The band of the antisymmetric Mo-N stretch of N bonded to C and three Mo (the higher in wavenumber of 2 such; one mode per cell) at the reacting site after the step NMe2* → NMe* + CH3* (earlier: NMe2 is adsorbed alone) on bare Mo(110) (1.1 nm² cell) was studied in PBEsol (remark: not checked against measurements; the product may have lower forms), where its infrared band strength per cell for out-of-plane polarisation equals 0.0 km/mol.